{"compound": "PbSe", "system": "(110)-oriented film, thickness ≈ 13 Å, Ge substituted for the outermost Pb", "method": "rev-vdW-DF2", "EA [eV]": 4.9}
{"compound": "AlBN2", "space_group": "Cm", "system": "(010) surface, 5.3 Å film", "method": "optB88-vdW", "EA [eV]": 3.2}
{"compound": "AsSbSTe2", "system": "neutral S vacancy in a sheet, under +1.5% of biaxial strain in its plane, 35-atom cell", "method": "HSE06@PBE", "remark": "doubtful", "EA [eV]": 4.8}
{"compound": "tetragonal NaInTe₂(101) slab", "space_group": "I4/mcm", "system": "t_film = 5.4 Å", "method": "PBE0@PBE", "EA [eV]": 2.5}
{"compound": "epsilon-MoO₃", "system": "2D form, 1L", "method": "DFT (LDA)", "EA [eV]": 7.2, "experiment": "MoO3 (Pnma): electron affinity = 6.4 eV"}
{"compound": "rhombohedral InGaSeTe", "space_group": "R3m", "system": "2D form, 3-layer slab", "method": "PBE+D3(BJ)", "remark": "doubtful", "EA [eV]": 4.6}
{"compound": "Pb3Cd2Te5", "space_group": "C2/m", "system": "(100) surface, 19.2 Å film", "method": "DFT-PBE", "EA [eV]": 4.4}
{"compound": "MgZn2O3", "space_group": "Imm2", "system": "(010) surface, 14.7 Å film", "method": "DFT-PBE", "EA [eV]": 4.5}
{"compound": "trigonal Ga₅AlN₆(101̄0) slab", "space_group": "P31m", "system": "t_film = 4.8 Å", "method": "HSE06@PBE", "EA [eV]": 3.8}
{"compound": "SnGe2SeTe2", "space_group": "Cm", "system": "(010) surface, 6.3 Å film", "method": "DFT-r2SCAN", "EA [eV]": 4.2}
{"compound": "tetragonal LaOI", "space_group": "P4/nmm", "system": "2D form, 2-layer slab", "method": "DFT (LDA)", "EA [eV]": 3.1}
{"compound": "Sr2PbO4-type Cd₂SnO₄(010) slab", "system": "t_film = 5.0 Å", "method": "DFT-PBE", "EA [eV]": 4.7}
{"compound": "rhombohedral SnZnSe₂", "space_group": "R3m", "system": "2D form, 3-layer slab", "method": "PBE+D3(BJ)", "remark": "doubtful", "EA [eV]": 4.0}
{"compound": "HgZnS2", "space_group": "P3m1", "system": "(11-20) surface, 7.9 Å film", "method": "HSE06@PBE", "EA [eV]": 4.1}
{"compound": "GaAlAsSb", "space_group": "R3m", "system": "(11-20) surface, 4.2 Å film", "method": "DFT-PBEsol", "EA [eV]": 3.8}
{"compound": "alpha-cristobalite-like CO₂(001) slab", "system": "t_film = 4.2 Å", "method": "DFT-PBE", "EA [eV]": 3.8}